First-principles data

Within r²SCAN, lanthanum substituting for barium (La_Ba) in BaSc2ZrO6 [Pmn21] (1 in 4) is found to have a lattice parameter a of 7.932 Å, a b of 5.806 Å, a lattice parameter c of 5.570 Å, an average bond length at the dopant site (8 nearest neighbors) of 2.610 Å and a relative change in volume per atom of -0.849 %. Within r²SCAN, a neutral aluminum antisite on the scandium site (Al_Sc) in YSc2AlN4 [R-3m] (32-atom cell, from the pure elements) is found to have an E_f of 2.38 eV. Within LDA, a neutral vacancy on the iridium sublattice (V_Ir) in ZrIrGa5 [P4/mmm] (28-atom cell, from the pure elements) is found to have an E_f of 1.75 eV. The (010) face of Sr2ScBiO6 [P21/c] (11.6 Å film) was studied in SCAN+rVV10, where its valence band maximum below the vacuum level equals 6.20 eV. Within SOGGA11, BaSrAu4Al2Sn2 [Imma] is found to have a heat of formation of -0.68 eV per atom. A neutral vacancy on the aluminum sublattice (V_Al) (site 2 of 4) in TiAg2Al9 [P4/mmm] (48-atom cell, from the pure elements) was studied in GGA-PBEsol, where its E_f equals 0.48 eV. Within N12, the (100) face of La2RhAl4Ge2 [I4/mmm] (4.3 Å film) is found to have a N(E) within ~0.2 eV of E_F of 0.516 states/eV per atom. The (010) face of SrZnSn2 [P21/m] (4.5 Å film) was studied in WC, where its E_vac − E_F equals 3.90 eV. Within GAM, the (100) surface of IrGeP [Pmn21] (10.1 Å film) is found to have an E_vac − E_F of 4.62 eV. Antimony substituting for selenium (Sb_Se) (site 7 of 7) in Cd4Zn4Se7Te [P3m1] (4.76% Sb) was studied in r²SCAN, where its lattice parameter a equals 4.187 Å, its lattice parameter c equals 28.07 Å, its average bond length at the dopant site (4 nearest neighbors) equals 2.631 Å and its relative change in volume per atom equals 0.644 %. A neutral vacancy on the silicon sublattice (V_Si) (next to 4 Si) in a sheet of Si2Se (24-atom cell) was studied in BLYP (remark: doubtful), where its valence band maximum below the vacuum level equals 4.81 eV. A neutral S vacancy (site 2 of 2) in Y8C3NS4 [R-3m] (32-atom cell) was studied in r²SCAN, where its average outward displacement of the defect's nearest neighbors equals -0.007 Å and its maximum displacement of a host atom from its unrelaxed position equals 0.039 Å. Gold substituting for aluminum (Au_Al) in NiAs-type aluminum phosphide [P63/mmc] (1 in 18) was studied in HSE, where its N(E) within ~0.4 eV of E_F equals 0.157 states/eV per atom. Within r²SCAN+rVV10, ZrTi2Te6 [P-31m] is found to have a heat of formation of -0.90 eV per atom. A neutral vacancy on the oxygen sublattice (V_O) (3-fold site) in CuSO3 [C2/m] (30-atom cell) was studied in rVV10, where its total spin moment m_s of the cell equals 0.042 μ_B and its maximum local spin moment equals 0.470 μ_B. Ta substituting for Nb in Nb3Mo4 [R-3] (1 in 12) was studied in HSE, where its energy of substitution equals -0.15 eV.